{"compound": "In atom inserted into amorphous SiBCN containing 8% H", "system": "charge +3, mean over cells' lowest sites", "method": "DFT (r2SCAN)", "remark": "the glass is a bond-switching model; the guest binds to a flaw of the glass in some cells", "QTAIM charge of In [e]": 1.06, "total magnetic moment [μ_B]": 0}